First-principles data

Within DFT-r2SCAN, IrNiSn4 [P4/mmm, no. 123] is found to have a density of states N(E) averaged over approximately E_F ± 0.2 eV of 0.301 states/eV per atom.
Within AM05, In2Al2NAs3 [P3m1, no. 156] (on the lattice of In2Al2NP3) is found to have a calculated band-gap energy of 0.00 eV.
NaAlGeO4 [I-4] was studied in DFT-PBEsol, where its ε_s equals 6.1.
Within DSH, Pb4Cd2Se5Te [P-3m1] (+1.5% biaxial strain in the (0001) plane) is found to have a calculated band-gap energy of 0.73 eV.